Crystal  Space group  System  Theory  Remark  Result
interstitial H near the interface of amorphous HfO2 on amorphous InGaZnO4  -  0.3 Å into the amorphous HfO2 from interface 1, bonded to 1 O at charge +1, bonded to 1 In + 1 Zn at charge -1  HISS  one site in one model; one charge is only metastable; its depth differs with its charge; the same calculation in HSE06 missed its lab check  (+1/-1) charge transition level above the a-InGaZnO₄ VBM 4.14 eV
a-Si₃N₄ with an areal density of 4.3 per nm² for NH₂ and 4.3 per nm² for NH  -  reaction N-H* + MoCl5 → N-MoCl4* + HCl, cell footprint 1.16 nm², gas pressure set to 10 Pa  transition-state theory on HSE06-D3(BJ)//r²SCAN+rVV10  r2SCAN+rVV10 missed its lab check on sticking probabilities; includes a surface proton's move; its edge-sharing tetrahedra may be unusually reactive; one patch of a glass that a learned potential made; the adsorbed by-product has given its proton to another atom; the slab has a lower form  log10 of the site-normalised net rate (s⁻¹) at 150 °C, parallel reactions not considered -5.7; log10 of the site-normalised net rate (s⁻¹) at 250 °C, parallel reactions not considered -2.2; log10 of the site-normalised net rate (s⁻¹) at 350 °C, parallel reactions not considered 0.2; log10 of the site-normalised net rate (s⁻¹) at 450 °C, parallel reactions not considered 1.8
the gas-phase reaction ReI → Re + I  -  -  PBE0-D3(BJ)  a ground state's spin is unsure  interatomic distance from rhenium to the iodine atom of the leaving ligand in the reactant 2.688 Å; overall Wiberg-Mayer bond order between the leaving ligand and the rest of the complex 0.81; relaxed force constant of the bond that breaks 131 N/m; total Bader charge of the departing ligand in the reactant complex -0.48 e; unrelaxed electronic dissociation energy 248 kJ mol⁻¹
bare Cu(111)  -  reaction RuO4 → RuO3* + O* (dissociative adsorption), 0.88 nm² cell  RPBE//r²SCAN+rVV10  not checked against measurements  precursor-state adsorption energy before reaction (negative = bound) -0.97 eV; best-site reaction energy, separated reactants to product (best of the sites found) -0.56 eV
TS2 for Si–O bond cleavage in Si(OSiH₃)₂F-OSiH₃ (SiO₂ cluster model) by aqueous HF₂⁻  -  3 further explicit waters, etchant at 1 mol/L, associative path; at this point: Si-F forms and 3 H transfers  B3LYP-D4/C-PCM  -  d(Si–O) for the bond to the leaving group 1.739 Å; unsigned wavenumber of the imaginary mode 197 cm-1; incipient Si–F bond length 2.145 Å; angle between the incoming and leaving groups at the reaction center 84 degrees
m-ZrO₂  -  interstitial oxygen, charge state +2  DFT (r2SCAN)  such values missed their lab check  O 1s initial-state CLS (binding-energy scale, perfect-crystal reference) of one atom at a distance of 0.0 Å from the defect centre 6.02 eV; initial-state ΔEB(O 1s), defective minus perfect crystal, for a single atom 1.5 Å from the defect centre (lower signed value of 2 site types there) 3.52 eV; initial-state chemical shift of the oxygen 1s binding energy, referenced to the perfect lattice, for the atom with the higher value of 2 distinct kinds lying 1.5 Å from the centre of the defect 3.60 eV; initial-state ΔEB(O 1s), defective minus perfect crystal, for a single atom 2.4 Å from the defect centre (lower signed value of 2 site types there) 0.31 eV; initial-state chemical shift of the oxygen 1s binding energy, referenced to the perfect lattice, for the atom with the higher value of 2 distinct kinds lying 2.4 Å from the centre of the defect 0.40 eV; O 1s initial-state CLS (binding-energy scale, perfect-crystal reference) of one atom at a distance of 2.7 Å from the defect centre 0.27 eV
low-density amorphous InGaZnO₄ (5.24 g/cm³)  -  O atom (bonded to 3 Ga; 3.61 Å from the defect) at interstitial H (charge -1; as a hydroxyl; nearest metals In at 2.6 Å, Zn at 2.6 Å, Ga at 3.0 Å, Ga at 3.0 Å and Ga at 3.1 Å)  DFT (r2SCAN)  such values missed their lab check; a learned potential made the glass; metals trap two of the electrons, and in HSE06 such forms are almost never as stable as charge +1  oxygen-17 quadrupolar coupling C_Q 5.94 MHz; EFG asymmetry parameter η 0.28
amorphous In-Ga oxide (In:Ga = 3:1)  -  O atom (neighbours Ga at 1.81 Å (which has 3 O), In at 2.11 Å (5 O), In at 2.15 Å (6 O); 2.98 Å from the defect) at an O vacancy (charge +1; the missing O was bonded to 2 In and 2 Ga; nearest metals Ga at 1.8 Å, Ga at 2.2 Å, In at 2.5 Å, In at 2.6 Å and In at 3.6 Å)  DFT (r2SCAN)  a learned potential made the glass; it may ionize in a larger cell; this form is never the stable one in HSE06  site-projected s spin magnetisation (PAW sphere) 0.007 electrons; p component of the local spin magnetization in the PAW sphere 0.040 electrons
Zr3In  Pm-3m  r2SCAN structure  DFT (r2SCAN)  -  ρ₀ × λ, isotropic constant electron mean free path 14.9 ×10⁻¹⁶ Ω m²
Sc₄Ir₇Ge₆  Im3̄m, #229  r2SCAN-relaxed structure  r²SCAN + Boltzmann transport with a constant mean free path  not checked against measurements  relative resistivity change in a transverse magnetic field (orbital effect, averaged over three axes, B times mean free path of 100 T nm) 0.49 %; relative resistivity change in a transverse magnetic field (orbital effect, averaged over three axes, B times mean free path of 1000 T nm) 20 %; longitudinal orbital MR ratio [ρ(B) − ρ(0)]/ρ(0) at Bℓ = 100 T nm, three-axis mean 0.33 %; longitudinal orbital MR ratio [ρ(B) − ρ(0)]/ρ(0) at Bℓ = 1000 T nm, three-axis mean 10 %
reaction SnH(NH₂)(g) + e⁻ → Sn(NH₂)⁺(g) + H(g) + 2e⁻  -  -  r²SCAN-D4//ωB97X-D3(BJ)  not checked against measurements  minimum energy thermochemically required for the reaction at 0 K 9.34 eV
gas-phase ion-pair dissociation e⁻ + MnCl(CO)₃ → Mn(CO)₃⁺ + Cl⁻ + e⁻  -  -  PBE0-D3(BJ)//ωB97X-D3(BJ)  not checked against measurements  minimum energy thermochemically required for the reaction at 0 K 7.09 eV
La-substituted polar orthorhombic HfO₂ with La on 6.25% of cation sites and 1.56% of the O sites vacant to compensate it  -  fully relaxed (zero stress), one Hf₃₀La₂O₆₃ SQS realization, single ferroelectric domain, Voigt axes 1 ∥ long lattice vector and 3 ∥ P counted from fluorite  DFT (r2SCAN)  not checked against measurements  piezoelectric modulus d33 -1.8 pm/V; piezoelectric modulus d31 -4.3 pm/V; piezoelectric modulus d32 -2.1 pm/V; piezoelectric modulus d15 -5.0 pm/V; piezoelectric modulus d24 6.1 pm/V; d33,f with in-plane substrate clamping, along c -3.62 pm/V
dissociation of CHCl into CCl and H in the gas phase  -  -  r²SCAN-D4//ωB97X-D3(BJ)  not checked against measurements; a ground state's spin is unsure  dissociation energy at 0 K 3.35 eV
gas-phase dissociation Ir(MeCp)(CO)⁻ → Ir(MeCp)⁻ + CO  -  -  ωB97M-V//ωB97X-D3(BJ)  not checked against measurements  0 K dissociation energy 3.23 eV
wurtzite-type Al₀.₇₅Sc₀.₂₅N with calcium substituted on 2.08% and hafnium on 2.08% of the cation sites  -  fully relaxed, single Al₃₄Sc₁₂HfCaN₄₈ SQS  DFT (LDA)  -  piezoelectrically stiffened longitudinal sound velocity along the c axis 8.72 km/s